Calculated properties

rev-vdW-DF2 gives CH3Cl* → CH3* + Cl* on Rh(100) a stretched C-Cl bond length in the TS geometry (bond breaking) of 2.31 angstrom, a magnitude of the TS imaginary frequency with the slab atoms held fixed of 287 1/cm, a net Bader charge of the adsorbate at the transition state of -0.19 e and a ΔZPE‡ (forward) of -0.10 eV.